Computed values

orthorhombic AuCa4Zn3 in Pmm2 by DFT (r2SCAN) → imaginary part of the interband dielectric function at 3 eV 3.8, imaginary part of the interband dielectric function at 5 eV 3.6
tetragonal AcNaS2 in I4_1/amd by DFT (r2SCAN) → r2SCAN Eg w/o SOC 3.03 eV